Computed values

formula	symmetry	system	functional	remark	result
LiBeP	P4/nmm	C on P's site	hybrid DFT (HSE06)	-	ε(0/-) − E_v 0.03 eV; E_c − ε(0/-) 1.74 eV
Ba4TiSb4	P4_2/nmc, no. 137	Sm-for-Ba substitution	hybrid DFT (HSE06)	4f levels left out	ε(+/0) − E_v 0.82 eV; E_c − ε(+/0) 0.27 eV